| Compound | Symmetry | Functional | Remark | Enthalpy of mixing ΔH_mix from the P4/mmm end members ZrHg and PdHg [meV/atom] |
|---|---|---|---|---|
| Hg4Pd3Zr | I4/mmm | DFT-PBEsol | doubtful: the cell and its end members may not have kept one structure | 124.7 |